Li2GeO3 [Cmc21]
functional: PBE
remark: doubtful: it includes the strain energy of another functional's geometry
formation enthalpy: -1.93 eV atom⁻¹

WMo2ReSe8 [Pmm2], point defect Re_Mo× (site 1 of 2), pure-element reservoirs, 24-atom supercell
functional: PET-MAD-S 1.6 (machine-learned potential)
remark: doubtful: it includes the strain energy of another functional's geometry
E_form: 1.55 eV

GeSi3 [R3m], point defect Va_Ge×, 64-atom supercell
functional: GFN1-xTB (tight binding)
computed occupied-unoccupied gap: 0.000 eV

NbWS4 [Cm], sheet, 1 layer
functional: PBE
electronic DOS in a window of about ±0.2 eV centered on the Fermi energy: 0.450 states/eV per atom

zinc-blende aluminum antimonide, (110) face, 11.0 Å thick film
functional: HSE06@PBE
electron affinity χ: 4.04 eV
experiment: electron affinity 3.65 eV (single crystal, (110) face, photoelectric threshold minus gap)

ZnCd4S4Se [Cm]
functional: PBEsol
volume: 24.2 Å³/atom

Pt8GeSi3 [C2/m], point defect Ge_Si× (site 2 of 2), pure-element reservoirs, 24-atom supercell
functional: PBEsol
E_form: 1.06 eV

Zr2SnPtS8 [C2/m]
functional: HSE06
computed smallest direct gap: 1.593 eV

NiCuAl2 [P4/mmm], (110) face, 8.2 Å thick film
functional: PBE
electronic DOS in a window of about ±0.2 eV centered on the Fermi energy: 0.423 states/eV per atom

Na4Br3Cl [Pm-3m]
functional: PBEsol+D3(BJ)
compression modulus: 27 GPa

GeSiO4 [P21]
functional: HSE06@PBE
computed band gap: 5.88 eV

PtAuSn8, (010) thin film, ca. 12 Å thick, in the ordered crystal's own setting, outermost Sn sites occupied by Pb
functional: PBE
mean nearest-neighbour (NN) spacing: 2.846 angstrom
z_max − z_min of the atomic positions: 9.043 angstrom
nearest-neighbor distance between a substituted site and the rest of the film: 2.980 angstrom